Computed values

Task: estimate the HSE06 result for cubic dysprosium stannate (Fd-3m) (remark: 4f moments left out).
Answer: magnetic moment 0.00 μB per atom

Task: estimate the HSE06 result for cubic ordered Sr0.75Ca0.25O (Pm-3m).
Answer: magnetic moment 0.00 μB per atom

Task: estimate the r2SCANh result for tetragonal Ag2BeGeSe4 (I-4).
Answer: magnetic moment 0.00 μB per atom

Q: What does r2SCAN give for hexagonal Sc6OsTe2 (P-62m)?
A: The magnetic moment is 0.00 μB per atom.

Task: estimate the r2SCAN result for tetragonal MgHg2ZnSe4 (I-4).
Answer: magnetic moment 0.00 μB per atom

Task: estimate the HSE06+D3 result for Bi4Te5S (Cm).
Answer: magnetic moment 0.00 μB per atom

Task: estimate the r2SCAN+rVV10 result for monoclinic Pb2Ti3O8 (C2/m).
Answer: magnetic moment 0.00 μB per atom

Q: What does r2SCAN give for MnBrF (Pmmn)?
A: The magnetic moment is 0.00 μB per atom.

Q: What does r2SCAN+rVV10 give for trigonal Cs2LiAlCl6 (P-3m1)?
A: The magnetic moment is 0.00 μB per atom.

Q: What does r2SCAN give for rhombohedral Fe8Ga (R-3)?
A: The magnetic moment is 2.27 μB per atom.

Task: estimate the r2SCAN result for monoclinic Sc6SbSe5 (C2/m).
Answer: magnetic moment 0.00 μB per atom

Task: estimate the r2SCAN result for orthorhombic Sc3Ni4Si4 (Immm).
Answer: magnetic moment 0.00 μB per atom

Q: What does r2SCAN+rVV10 give for orthorhombic YCuIn2 (Cmcm)?
A: The magnetic moment is 0.00 μB per atom.

Q: What does r2SCAN give for monoclinic strontium chromate (P21/c)?
A: The magnetic moment is 0.00 μB per atom.

Task: estimate the r2SCAN+rVV10 result for orthorhombic CaTh3P4 (Cmmm).
Answer: magnetic moment 0.00 μB per atom

Q: What does optB86b-vdW give for rhombohedral calcium cyanamide (R-3m)?
A: The magnetic moment is 0.00 μB per atom.

Task: estimate the r2SCAN+rVV10 result for orthorhombic AcIr2Al5 (Immm).
Answer: magnetic moment 0.00 μB per atom

Task: estimate the r2SCAN result for tetragonal Ta3Te2 (I4/mmm).
Answer: magnetic moment 0.00 μB per atom

Task: estimate the r2SCAN+rVV10 result for PbZrO4 (I41/a).
Answer: magnetic moment 0.00 μB per atom

When MnAu4 (I4/m) is measured, the saturation moment per atom is 0.83 μB (Ni4Mo type, 0 K, ordered state).
Task: estimate the r2SCAN result for MnAu4 (I4/m).
Answer: magnetic moment 0.87 μB per atom

Experiment gives CoCr2O4 (Fd-3m) a saturation moment per atom of 0.0257 μB (spinel, 0 K).
Q: What does r2SCAN+U give for spinel cobalt chromite?
A: The magnetic moment is 0.43 μB per atom.

Q: What does r2SCAN give for orthorhombic ScInTe3 (Pnma)?
A: The magnetic moment is 0.00 μB per atom.

Q: What does r2SCAN+U give for rhombohedral BaMo2(PO4)3 (R-3c) (remark: the magnetic order is undecided)?
A: The magnetic moment is 0.28 μB per atom.

Task: estimate the rev-vdW-DF2 result for BaAl2O(BO3)2 (R32).
Answer: magnetic moment 0.00 μB per atom

Q: What does HSE06 give for rhombohedral Ca3Bi2Te6 (R-3m)?
A: The magnetic moment is 0.00 μB per atom.

Q: What does r2SCAN+rVV10 give for tetragonal Ag2CuSbTe4 (I-42m)?
A: The magnetic moment is 0.00 μB per atom.

Task: estimate the r2SCAN result for Tl5SbO5 (Cmc21).
Answer: magnetic moment 0.00 μB per atom

Task: estimate the r2SCAN+rVV10 result for rhombohedral SbSiTe3 (R3m).
Answer: magnetic moment 0.00 μB per atom

Q: What does r2SCAN give for orthorhombic Sr7SiN6 (Pbcn)?
A: The magnetic moment is 0.00 μB per atom.

Q: What does r2SCAN+rVV10 give for Ti3SnO8 (Cmmm)?
A: The magnetic moment is 0.00 μB per atom.

Q: What does r2SCAN+rVV10 give for monoclinic IrGeAs (P21/c)?
A: The magnetic moment is 0.00 μB per atom.

Task: estimate the r2SCAN result for orthorhombic La2Cu2Sn (Cmmm).
Answer: magnetic moment 0.00 μB per atom